{"compound": "adsorbate-free Ge(100) with dimers buckled in a p(2×2) pattern relative to a-SiO2 (OH coverage 4.1 nm⁻²)", "system": "initial uptake of B2H6 with no inhibitor, precursor at 10 Pa", "method": "transition-state theory on rev-vdW-DF2//r2SCAN+rVV10 (no better than guessing on published processes)", "remark": "this method missed its lab check on sticking probabilities; first steps on ideal surfaces, not a film's selectivity; one patch of a glass that a learned potential made; the limits are for a further step that takes 1 s or no time; the slab has a lower form; this approach missed its lab check on selectivity", "log10 relative uptake rate (bare Ge vs. SiO2, 400 °C, lower limit)": -1.1, "log10 relative uptake rate (bare Ge vs. SiO2, 500 °C, lower limit)": -2.5, "log10 relative uptake rate (bare Ge vs. SiO2, 600 °C, lower limit)": -3.6, "upper bound on log10 of the ratio of the uptake rate on bare Ge to that on SiO2 at 400 °C": 3.2, "upper bound on log10 of the ratio of the uptake rate on bare Ge to that on SiO2 at 500 °C": 2.9, "upper bound on log10 of the ratio of the uptake rate on bare Ge to that on SiO2 at 600 °C": 2.7}